When K2Yb5Si12 (P-4m2) is calculated with r2SCAN+rVV10, the magnetic moment per atom is 0.00 Bohr magnetons per atom.

When tetragonal U2O2TeS (P4mm) is calculated with DFT (r2SCAN) (remark: the magnetic order is undecided), the magnetic moment per atom is 0.67 Bohr magnetons per atom.

When half-Heusler BiNiY (F-43m) is calculated with DFT (r2SCAN), the magnetic moment per atom is 0.00 Bohr magnetons per atom.

When OsPt3B (P-3m1) is calculated with DFT (r2SCAN), the magnetic moment per atom is 0.00 Bohr magnetons per atom.

We ran DFT (r2SCAN) on Nb4VSn2Ge (I4/mcm) and found that its magnetic moment per atom is 0.00 Bohr magnetons per atom.

We ran DFT (r2SCAN) on rhombohedral LaNaTe2 (R-3m) and found that its magnetic moment per atom is 0.00 Bohr magnetons per atom.

When tetragonal Ga2BaTe4 (P4/nbm) is calculated with r2SCAN+rVV10, the magnetic moment per atom is 0.00 Bohr magnetons per atom.

We ran r2SCAN+rVV10 on rock salt zirconium(IV) carbide (Fm-3m) and found that its magnetic moment per atom is 0.00 Bohr magnetons per atom.

We ran DFT (r2SCAN) on orthorhombic gadolinium scandium oxide (Pnma) and found that its magnetic moment per atom is 0.00 Bohr magnetons per atom.

When cubic K3Sb (Fm-3m) is calculated with r2SCAN+rVV10, the magnetic moment per atom is 0.00 Bohr magnetons per atom.

We ran r2SCAN+rVV10 on rhombohedral In3Te2Se2 (R-3m) and found that its magnetic moment per atom is 0.00 Bohr magnetons per atom.

We ran HSE06+D3 on ScOBr (P4/nmm) and found that its magnetic moment per atom is 0.00 Bohr magnetons per atom.

When BaNiC (Pnma) is calculated with DFT (r2SCAN), the magnetic moment per atom is 0.00 Bohr magnetons per atom.

When BaCaMgGe2 (Amm2) is calculated with DFT (r2SCAN), the magnetic moment per atom is 0.00 Bohr magnetons per atom.

We ran r2SCAN+rVV10 on orthorhombic Zn2HgF6 (Pbcn) and found that its magnetic moment per atom is 0.00 Bohr magnetons per atom.

When orthorhombic caesium nitrite (Cmcm) is calculated with r2SCAN+rVV10, the magnetic moment per atom is 0.00 Bohr magnetons per atom.

When hexagonal Pt3LaB2 (P6/mmm) is calculated with DFT (r2SCAN), the magnetic moment per atom is 0.05 Bohr magnetons per atom.

When CsInSiO4 (Imm2) is calculated with r2SCAN+rVV10, the magnetic moment per atom is 0.00 Bohr magnetons per atom.

When orthorhombic Ba4Ge4H (Pmmn) is calculated with r2SCAN+rVV10, the magnetic moment per atom is 0.00 Bohr magnetons per atom.

We ran r2SCAN+rVV10 on orthorhombic Mo2SCl2 (Cmcm) and found that its magnetic moment per atom is 0.00 Bohr magnetons per atom.

When tetragonal Pd2ZrHfCa (I4mm) is calculated with DFT (r2SCAN), the magnetic moment per atom is 0.00 Bohr magnetons per atom.

We ran DFT (r2SCAN) on hexagonal Sn2GaPt2 (P63/mmc) and found that its magnetic moment per atom is 0.00 Bohr magnetons per atom.

When LaSbOSe2 (P4/nmm) is calculated with r2SCAN+rVV10, the magnetic moment per atom is 0.00 Bohr magnetons per atom.

When tetragonal VRh5Te2S2 (P4mm) is calculated with r2SCAN+rVV10, the magnetic moment per atom is 0.00 Bohr magnetons per atom.